Formula & Case & Theory & Remark & Site-projected s spin magnetisation (PAW sphere) [electrons] & p-orbital spin population in the atom's PAW sphere [electrons] \\
\hline
non-crystalline In-Ga oxide of metal composition In:Ga = 1:5 & O atom (neighbours Ga at 1.77 Å (which has 3 O), Ga at 1.78 Å (4 O); 2.85 Å from the defect) at an O vacancy holding two H (charge +1; as H2; the missing O was bonded to 1 In and 2 Ga; nearest metals Ga at 1.9 Å, Ga at 2.2 Å, In at 2.4 Å, Ga at 3.3 Å and Ga at 3.6 Å) & HSE06 on r²SCAN geometries & a learned potential made the glass; this form is never the stable one in HSE06 & 0.003 & 0.064 \\